Simulation summary

Task: estimate the MACE-MPA-0 (machine-learned potential) result for AlB4As5 [Imm2].
Answer: Debye temperature Θ$_D$ from the average sound velocity 463.6 K

Q: What does DFT (PBEsol) give for monoclinic Sn$_4$Co$_2$Pd [C2/m, No. 12]?
A: The Debye temperature Θ$_D$ from the average sound velocity is 304.2 K.